DFT results

HfP2Se7 in Fmmm | r²SCAN+rVV10 | formation energy from the elements: -0.26 eV atom⁻¹
CsMnIrH6 in No. 129 | DFT (r2SCAN) | density: 5.22 g/cm^3 | energy relative to competing phases: 8 meV atom⁻¹ | cohesive energy of the solid: 3.05 eV atom⁻¹
AcFe2Ge2 in No. 12 | DFT (r2SCAN) | bulk modulus B: 82 GPa
Li2SiF6 in P321 | DFT (r2SCAN) | formation energy from the elements: -3.38 eV atom⁻¹; vs measured: formation enthalpy = -2880 kJ/mol (298.15 K)
Ca4P2Te in No. 122, (100)-oriented surface | r²SCAN+rVV10 | ionisation energy: 4.41 eV
Ca2Pd2O5 in No. 11 | DFT (r2SCAN) | density: 5.52 g/cm^3 | energy relative to competing phases: 81 meV atom⁻¹ | cohesive energy of the solid: 4.69 eV atom⁻¹
Cs2TlNiBr3Cl3 in No. 139 | DFT (r2SCAN) | magnetic moment: 0.00 μB per atom
Ir3Ge7 in Im-3m, start: HSE06 | G₀W₀@HSE06 with spin-orbit coupling | G₀W₀ margin of the topological class: 0.00 eV | signed inversion gap at the G0W0 level (negative when bands are inverted): 0.00 eV | lasting inversion energy from one-shot GW: 0.00 eV
CoNi3Ge2 in No. 11 | DFT (r2SCAN) | volume: 11.5 Å^3/atom
MgWN2 in No. 160 | hybrid DFT (HSE06) | HSE06 bulk modulus: 283 GPa | G_HSE06: 207 GPa | Young's modulus E from the HSE06 hybrid functional: 499 GPa
Fe4GaSb3 in No. 194 | DFT (r2SCAN) | density: 7.67 g/cm^3 | cohesive energy of the solid: 3.52 eV atom⁻¹ | DOS(EF): 0.543 per eV per atom
YCu3Sb2 in No. 164, spin-restricted | r²SCAN+rVV10 | volume: 18.8 Å^3/atom
Gd2Ge2O7 in P1 | DFT (r2SCAN) (remark: the magnetic order is undecided) | magnetic moment: 0.00 μB per atom
K4MgP2 in R-3m | LAK | volume: 36.0 Å^3/atom
scheelite-type yttrium orthovanadate | DFT (r2SCAN) | density: 4.78 g/cm^3 | energy relative to competing phases: 24 meV atom⁻¹ | cohesive energy of the solid: 6.63 eV atom⁻¹; vs measured: YVO4 (I41/amd): density = 4.22 g/cm³ (298 K)
Zn2FeScO5 in Pnnm | r²SCAN+U | calculated minimum direct band gap: 2.57 eV